Simulation summary

Within transition-state theory on r2SCAN+rVV10, the reaction O-H* + ZnMe2 → O-ZnMe* + CH4 (first ligand exchange) on hydroxylated bixbyite In2O3(111), with 3.4 bridging OH per nm² (1.78 nm² cell) (remark: this method missed its lab check on barriers) is found to have a log10 of the reaction rate per free site in s⁻¹ from the gas at 1 Torr and 400 °C of 4.4, a decadic logarithm of the kinetic constant in 1/s for an intermediate crossing the barrier at 100 °C of 3.4, a decadic logarithm of the kinetic constant in 1/s for an intermediate crossing the barrier at 200 °C of 5.5, a decadic logarithm of the kinetic constant in 1/s for an intermediate crossing the barrier at 300 °C of 6.9 and a decadic logarithm of the kinetic constant in 1/s for an intermediate crossing the barrier at 400 °C of 7.9.
orthorhombic RhSi in Pnma, no. 62 (stoichiometric compound) was studied in PBEsol + transition-state theory with r2SCAN vibrations (remark: the same calculation in r2SCAN missed its lab check on diffusion in compounds; a lower path may exist), where its local Arrhenius slope at 300 °C, as an activation energy, of the net-transport (not tracer) diffusivity of Rh in the a direction equals 5.06 eV, its lg D of Rh parallel to a at 100 °C, mass-transport diffusivity rather than tracer diffusivity, D in cm² s⁻¹ equals -65.7, its lg D of Rh parallel to a at 300 °C, mass-transport diffusivity rather than tracer diffusivity, D in cm² s⁻¹ equals -42.2 and its lg D of Rh parallel to a at 400 °C, mass-transport diffusivity rather than tracer diffusivity, D in cm² s⁻¹ equals -35.6.
the reaction Al(Me-amd)* → Al* + Me-amd* on Rh(111) (Me-amd: N,N'-dimethylacetamidinate) was studied in harmonic transition-state theory on r2SCAN+rVV10//rev-vdW-DF2 (remark: the same calculation in rev-vdW-DF2 missed its lab check on barriers; the slab's lower magnetic state isn't used), where its log10 of the forward rate coefficient in s⁻¹ at 200 °C equals 2.5, its log10 of the forward rate coefficient in s⁻¹ at 300 °C equals 3.8, its log10 of the forward rate coefficient in s⁻¹ at 400 °C equals 4.8 and its log10 of the reverse rate constant in s⁻¹ at 300 °C, per site at unit coverages equals 9.8.
Substitutional Al on the La site (AlLa) in A-type La2O3 (lowest formation energy configuration for each q) was studied in HSE06 (remark: the supercell may bias an open shell's anisotropy; not checked against measurements), where its formation energy change ΔE_form at the VBM for defect charge +1 and a -1.5% hydrostatic change in cell volume equals -38 meV, its formation energy change ΔE_form at the VBM for defect charge +1 and a +1.5% hydrostatic change in cell volume equals 19 meV, its change in defect formation energy at -2% biaxial strain in the (001) plane for charge state +1, with the Fermi level at the VBM equals -432 meV, its change in defect formation energy at +2% biaxial strain in the (001) plane for charge state +1, with the Fermi level at the VBM equals 373 meV, its change in defect formation energy at -1% strain under uniaxial stress along [100] for charge state +1, most favorable orientation, Fermi level at the VBM equals -21 meV and its change in defect formation energy at +1% strain under uniaxial stress along [100] for charge state +1, most favorable orientation, Fermi level at the VBM equals 7 meV.